Computed values

crystal & symmetry & functional & result \\
\hline
Sc4ZnGeC2 & P-6m2 & r2SCAN meta-GGA & Sc 3d electron count per atom (filled states) 1.8; Zn 3d electron count per atom (filled states) 10; centroid of the occupied Zn 3d PDOS (EF = 0) -7.12 eV; Ge 4s electron count per atom (filled states) 1.6; centroid of the occupied Ge 4s PDOS (EF = 0) -8.11 eV; Ge 4p electron count per atom (filled states) 3.0 \\
Ni2Rh2GeSi & Pmc21 & r2SCAN meta-GGA & Ni 3d electron count per atom (filled states) 8.9; centroid of the occupied Ni 3d PDOS (EF = 0) -2.01 eV; Rh 4d electron count per atom (filled states) 8.4; centroid of the occupied Rh 4d PDOS (EF = 0) -2.71 eV; Ge 4s electron count per atom (filled states) 1.4; centroid of the occupied Ge 4s PDOS (EF = 0) -9.92 eV \\